Calculated properties

The Mo_V defect in V4Co5Sb5 [I-4] (on 1 of 8 sublattice sites) was studied in DFT (PBEsol), where its substitution energy equals 0.90 eV.
Within HSE06+D3(BJ), the Cl_Se defect (site 3 of 4) in Ti2WMoSe8 [Imm2] (on 1 of 16 sublattice sites) (remark: doubtful: it includes the strain energy of another functional's geometry) is found to have a substitution energy of -0.74 eV.
Within DFT (PBEsol), the Cd_Ni defect in CsCl-type nickel monoaluminide (on 1 of 16 sublattice sites) is found to have a substitution energy of 2.53 eV.
Potassium substituting for rubidium in RbMo3S3 [P63/m] (1 out of 4) was studied in AM05 (remark: doubtful: it includes the strain energy of another functional's geometry), where its substitution energy equals 0.09 eV.